[r²SCAN+rVV10] monolayer of GaSe atop a polar In2Te3 monolayer isostructural with α-In2Se3, 2×2 on √3×√3 cells, rotated by 30°, the polar layer strained to fit, the polar layer's dipole towards GaSe, which lies on its fourfold side (remark: not checked against measurements): conduction-band offset (CBO) of GaSe with respect to the polar layer = 0.349 eV, lowest conduction-band energy of GaSe referred to the vacuum on the polar-layer side of the heterostructure = -4.510 eV